* bismuth titanate (Cc): r²SCAN shifted to the HSE06 gap refractive index at 589 nm (at 18° from c) 2.45, refractive index at 589 nm (at 18° from a) 2.46, refractive index at 589 nm (along b) 2.51; vs measured: Bi4Ti3O12 (phase not stated): refractive index 2.59 (single crystal)
* Ba1 Cs1 P1 Se4 (P21/m): r²SCAN+rVV10 distance to the next valence band 0.11 eV